Calculated properties

## cubic Ti₃VMn₂C (No. 227)
DFT-r2SCAN results
net magnetic moment μ: 0.32 μB per atom

## orthorhombic Ta₄SnAs₅ (No. 25)
r2SCAN+rVV10 results
net magnetic moment μ: 0.00 μB per atom

## tetragonal LiFe(O₂)₂ (No. 86)
r2SCAN+U results
net magnetic moment μ: 0.00 μB per atom

## tetragonal Sc₃NbN₄ (No. 139)
DFT-r2SCAN results
net magnetic moment μ: 0.00 μB per atom

## orthorhombic BaNb₂Co₂As₄ (No. 74)
DFT-r2SCAN results
net magnetic moment μ: 0.00 μB per atom

## tetragonal Zn₃As₂ (No. 137)
r2SCAN+rVV10 results
net magnetic moment μ: 0.00 μB per atom

## monoclinic Mn₃CoP₃ (No. 6)
r2SCAN+rVV10 results
net magnetic moment μ: 0.51 μB per atom

## orthorhombic MoNi₄P (No. 63)
DFT-r2SCAN results
net magnetic moment μ: 0.00 μB per atom

## rhombohedral BaNi₂Cu₂Au₂ZnSn₂ (No. 166)
DFT-r2SCAN results
net magnetic moment μ: 0.00 μB per atom

## monoclinic Ni₂Pd₆Sb (No. 12)
DFT-r2SCAN results
remark: the magnetic order is undecided
net magnetic moment μ: 0.00 μB per atom

## tetragonal K₂SrTc₂O₅F₂ (No. 139)
DFT-r2SCAN results
net magnetic moment μ: 0.00 μB per atom

## cubic ZrNH (No. 216)
DFT-r2SCAN results
net magnetic moment μ: 0.00 μB per atom

## Ta2VFe4Al (P4/mmm)
DFT-r2SCAN results
net magnetic moment μ: 0.00 μB per atom

## trigonal YMnScAlO₆ (No. 157)
DFT-r2SCAN results
remark: the magnetic order is undecided
net magnetic moment μ: 0.13 μB per atom

## orthorhombic MnGeS₃ (No. 20)
r2SCAN+rVV10 results
net magnetic moment μ: 0.00 μB per atom

## V2FeIr (Immm)
DFT-r2SCAN results
remark: the magnetic order is undecided
net magnetic moment μ: 0.00 μB per atom